Calculated properties

When Ta incorporated on the In sublattice (TaIn) in wurtzite InN (P63mc) is calculated with r²SCAN, the nearest-neighbour Ta–N distance, charge state +2 is 1.97 Å and the displacement of Ta from the lattice site in charge state +2 is 0.01 Å.
When Ta on Ga's site in wurtzite GaN (P63mc) is calculated with r²SCAN, the nearest-neighbour Ta–N distance, charge state +2 is 1.96 Å, the displacement of Ta from the lattice site in charge state +2 is 0.04 Å, the nearest-neighbour Ta–N distance, charge state +1 is 1.96 Å and the displacement of Ta from the lattice site in charge state +1 is 0.10 Å.
We ran HSE06 on Ta at an interstitial site (Ta_i) in ordered Sc0.125Al0.875N (Cm) (an ordered alloy) and found that its nearest-neighbour Ta–N distance, charge state +5 is 1.89 Å, its nearest-neighbour Ta–N distance, charge state +4 is 1.98 Å, its nearest-neighbour Ta–N distance, charge state +3 is 2.08 Å, its nearest-neighbour Ta–N distance, charge state +2 is 2.18 Å, its nearest-neighbour Ta–N distance, charge state +1 is 2.17 Å and its nearest-neighbour Ta–N distance, charge state 0 is 2.26 Å.
When Ta incorporated on the Al sublattice (TaAl) in YAl3N4 (yttrium aluminum nitride) (Cm) (an ordered alloy, on the 2a site with 4 N neighbours at a mean 1.95 Å) is calculated with HSE06, the nearest-neighbour Ta–N distance, charge state +2 is 1.91 Å, the displacement of Ta from the lattice site in charge state +2 is 0.06 Å, the nearest-neighbour Ta–N distance, charge state +1 is 1.93 Å, the displacement of Ta from the lattice site in charge state +1 is 0.15 Å, the nearest-neighbour Ta–N distance, charge state 0 is 1.93 Å and the displacement of Ta from the lattice site in charge state 0 is 0.24 Å.